InGa7N8 (space group Cm) was studied in HSE06, where its calculated band gap equals 2.67 eV.

Within r2SCAN, ZnHfN₂ (zinc hafnium nitride) (space group P3m1) is found to have a formation energy of -1.17 eV/atom.